1. α-cristobalite SiO2(101) with 4.9 single silanols per nm², reaction O-AlMe2* + glycol → O-AlMe(OCH2CH2OH)* + CH4 (co-reactant's ligand exchange; following O-H* + AlMe3 → O-AlMe2* + CH4; the grafted Al is bonded to one O and one OH of the surface), 1.63 nm² cell: HSE06-D3(BJ)//r2SCAN+rVV10 (remark: r2SCAN+rVV10 missed its lab check on barriers) activation energy from the adsorbed state 0.80 eV, TS energy relative to isolated reactants -0.44 eV, reverse barrier height measured from the adsorbed product state 1.27 eV
2. (110)-oriented germanium in which every top surface atom carries one H atom, etch step (*Ge)(*GeH)2Ge(CH3) + HF(g) → (*Ge)(*GeH)GeF(CH3) + *GeH2 (HF breaking the Ge-Ge chain bond), lateral cell size: 1.36 nm²: HSE06-D3(BJ)//r2SCAN+rVV10 with a ωB97M-V cluster correction (remark: r2SCAN+rVV10 missed its lab check on barriers) activation energy from the adsorbed state 2.35 eV, TS energy relative to isolated reactants 2.19 eV, reverse barrier 1.47 eV